First-principles data

Compound  Space group  Case  Method  Result
Cu4AlSi  P21/m  (10-3) surface  DFT (r2SCAN)  surface energy 1.13 J/m2
orthorhombic Eu$_{2}$Ta$_{4}$WMoS$_{12}$  Amm2  -  hybrid DFT (HSE06)  calculated E$_{gap}$ 1.50 eV
monoclinic SnSi$_{2}$O$_{6}$  C2/c  -  DFT (r2SCAN)  calculated E$_{gap}$ 4.12 eV
FeCo2Si6  P-3m1  -  r2SCAN, from the Fermi surface  mean plasma frequency 4.61 eV
rhombohedral TlBi$_{2}$As$_{2}$  R-3m  -  rev-vdW-DF2  density ρ 9.27 g/cm³; density of states at the Fermi energy 0.471 per eV per atom
Hf2Zr2Ta2O13  C2/m  -  hybrid DFT (HSE06)  calculated E$_{g}$^dir 5.00 eV
cubic ScTi$_{3}$N$_{4}$  Pm-3m  spin-orbit: if heavy  phonons alone in r2SCAN, at 300 K  resistivity due to electron-phonon scattering at 300 K 18.78 uOhm cm; electron MFP at 300 K (r²SCAN, incl. SOC correction if any) 4.2 nm
Tb2MgNi6Al8Si  Cmmm  -  phonons alone in r2SCAN, at 300 K  r2SCAN electron mean free path at 300 K 13.9 nm